First-principles data

| compound | system | functional | nitrogen-14 hyperfine interaction tensor eigenvalue closest to zero [MHz] | ¹⁴N principal hyperfine coupling constant (middle by magnitude) [MHz] | A(¹⁴N) principal value (largest in magnitude) [MHz] | core-polarization contribution to the ¹⁴N isotropic hyperfine coupling constant [MHz] |
|---|---|---|---|---|---|---|
| wurtzite AlN | Li$_{Al}$-V$_{N}$ complex, charge -2, spin 1/2, about Cs symmetry, nucleus: N with 3 Al at 1.83 Å and 1 Li at 2.02 Å, 4.87 Å from the atom with the most spin | DFT-HSE06 | 3.13 | 3.18 | 4.06 | -0.16 |